First-principles data

Crystal  Case  Method  Remark  Result
strained Si(001)-2x1:H (+3.0% in-plane, negative for compression)  reaction BH3(g) + H* → BH2* + H2(g) (exchange with a surface group; the two bonds swap partners) at a surface Si atom, 2.51 nm² slab cell  rev-vdW-DF2//r2SCAN+rVV10  not checked against measurements; a higher saddle may lie on the way; the saddle covers only a later part of the step  activation barrier (from the adsorbed state) 0.68 eV; transition-state energy (relative to the separated reactants) -0.15 eV; reverse barrier (from the adsorbed products) 0.08 eV; overall barrier (largest rise from any state to a later one, desorption included) 0.68 eV
amorphous Ta2O5 with 4.7 OH per nm², carrying the product of O-H* + MoF6 → O-MoF5* + HF  reaction MoF5* + H2 → MoHF4* + HF, 1.27 nm² cell  r2SCAN+rVV10  one patch of a glass that a learned potential made; the precursor's own reaction is doubtful; the slab has a lower form  H-F distance at the transition state (a bond that the reaction forms) 1.14 Å; Mo-H distance at the transition state (a bond that the reaction forms) 1.84 Å; H-H distance at the transition state (a bond that the reaction breaks) 1.00 Å; Mo-F distance at the transition state (a bond that the reaction breaks) 2.43 Å; lower bound on the transition state's imaginary frequency 381 cm-1; zero-point correction to the transition-state energy (relative to the separated reactants) 0.13 eV
In-Ga-Zn oxide (amorphous, 5:1:6 metal atomic ratio)  O atom (bonded to 2 In and 1 Zn; 3.10 Å from the defect) at an O vacancy holding one H (charge +1; as H on metal; the missing O was bonded to 1 In, 1 Ga and 2 Zn; nearest metals Ga at 1.8 Å, Zn at 2.0 Å, In at 2.1 Å, Zn at 2.7 Å and Zn at 3.0 Å)  r²SCAN  such values missed their lab check; a learned potential made the glass  quadrupole coupling C_Q of ¹⁷O 4.72 MHz; field-gradient asymmetry η 0.27
gaseous LaCl3(NHMe2)⁻  doublet, anion of: trichloro(dimethylamine)lanthanum  ωB97X-D3(BJ)  -  largest Cl-La-N angle 142 degrees